Computed values

formula	space group	system	observed	functional	remark	result
Ba2AgO3	Immm	-	-	DFT-HSE06	-	computed smallest direct band-gap energy E_g,dir 1.31 eV
Sb2B9N9HBr3	C2, no. 5	-	-	r2SCAN+rVV10	-	magnetic moment per atom 0.00 μ_B/atom
copper molybdate (CuMoO4)	P2_1, no. 4	-	CuMoO4 (P-1): formation enthalpy = -225 kcal/mol (298 K)	r2SCAN+U	-	enthalpy of formation -1.48 eV atom⁻¹
Cu3IrO5	P6_3/mmc, no. 194	-	-	DFT-r2SCAN	-	average volume per atom 12.5 Å^3/atom
MgBeO2	Pca21	-	-	DFT-r2SCAN	-	computed smallest direct band-gap energy E_g,dir 4.95 eV
Nb2Cr4C3	P2_1/m, no. 11	-	-	DFT-r2SCAN	-	enthalpy of formation -0.22 eV atom⁻¹
PbCuO2	Imma	-	-	r2SCAN+U	-	enthalpy of formation -1.03 eV atom⁻¹
tetraphosphorus nonaoxide (P4O9)	Pnma, no. 62	-	-	r2SCAN+rVV10	-	density 2.72 g/cm³; energy of cohesion 5.11 eV atom⁻¹
Th2HfZr3Se6S6	P1	-	-	rev-vdW-DF2	-	density 5.86 g/cm³; formation energy with respect to competing phases 90 meV atom⁻¹
MoGe3P5	P6_3/mmc, no. 194	-	-	r2SCAN+rVV10	-	average volume per atom 19.9 Å^3/atom
TaCo6Ni	P4/mmm, no. 123	double counting: fixed, bands: pbesol, kelvin: 600	-	PBEsol+DMFT at 600 K with a fixed double counting	-	DMFT magnetic-ion character of the band-edge states (lesser of the two edge values, 0 if there is no gap or a broad band defines it) 0.00 %
AgCd2FeTe4	I-42m, no. 121	-	-	r2SCAN+rVV10	-	shear modulus 12 GPa; E 33 GPa
Zn3In2O4	R-3m, no. 166	-	-	DFT-r2SCAN	-	density 6.32 g/cm³; formation energy with respect to competing phases 20 meV atom⁻¹; energy of cohesion 3.70 eV atom⁻¹; DOS at the Fermi level 0.07 per eV per atom
Cu3Si2Bi3	P1	-	-	r2SCAN+rVV10	-	enthalpy of formation 0.02 eV atom⁻¹
As	R-3m	(0001) surface	As (amorphous): work function = 4.66 eV (300 K, photoelectric emission)	r2SCAN+rVV10	-	electron work function 4.33 eV
HfZnP	P21/m	-	-	r2SCAN+rVV10	-	average volume per atom 16.8 Å^3/atom
Co2IBr3	P222_1, no. 17	-	-	r2SCAN+U	-	bulk modulus B_0 9 GPa
ScOsO4	P2_1/c, no. 14	-	-	DFT-HSE06	-	computed smallest direct band-gap energy E_g,dir 2.23 eV
Sr3GaO2	P-6m2, no. 187	-	-	DFT-r2SCAN	the magnetic order is undecided	largest atomic magnetic moment 0.12 Bohr magnetons; net magnetization 0.03 T; absolute spin polarisation at the Fermi level 65 %
WMn2Al2Si4	I4/mmm, no. 139	-	-	DFT-r2SCAN	-	largest atomic magnetic moment 0.24 Bohr magnetons; net magnetization 0.00 T; absolute spin polarisation at the Fermi level 0.00 %; FM stabilisation energy against the most favourable competing order -203 meV per magnetic atom
Ruddlesden-Popper barium orthostannate	-	-	-	DFT-r2SCAN	-	shear modulus 56 GPa; E 144 GPa
Fe2IrBe	P4_2/mmc, no. 131	-	-	DFT-r2SCAN	-	largest atomic magnetic moment 2.92 Bohr magnetons; net magnetization 1.49 T; absolute spin polarisation at the Fermi level 38 %; FM stabilisation energy against the most favourable competing order 88 meV per magnetic atom
BaYNiO4	Pnma, no. 62	-	-	r2SCAN+U	-	density 6.33 g/cm³; formation energy with respect to competing phases 44 meV atom⁻¹
LiAg2VO4	P2_1/c, no. 14	-	-	DFT-r2SCAN	-	density 5.18 g/cm³; formation energy with respect to competing phases 25 meV atom⁻¹
Sr3Ca2O5	C2/m, no. 12	-	-	DFT-r2SCAN	-	average volume per atom 15.8 Å^3/atom
Mn3Pd (10-1)	Immm, no. 71	-	-	DFT-r2SCAN	-	electron work function 4.28 eV
VSbF8	C2, no. 5	-	-	r2SCAN+rVV10	-	average volume per atom 13.9 Å^3/atom
Mn3Ni4Ge	P4/mmm	-	-	DFT-r2SCAN	-	average volume per atom 12.3 Å^3/atom
Sr2RuNbO6	I4_122, no. 98	-	-	SCAN	-	computed energy gap 0.00 eV
ScIrO4	P21/c	-	-	DFT-r2SCAN	-	stabilization energy of the best altermagnetic state over the best non-altermagnetic state -79.1 meV per magnetic atom
TiRu2O6	P4_2/mnm, no. 136	-	-	r2SCAN+U	-	density 6.00 g/cm³; formation energy with respect to competing phases 26 meV atom⁻¹
TiSbTe4	P2_1/m, no. 11	-	-	r2SCAN+rVV10	-	density 6.26 g/cm³; formation energy with respect to competing phases 44 meV atom⁻¹; energy of cohesion 3.38 eV atom⁻¹; DOS at the Fermi level 0.38 per eV per atom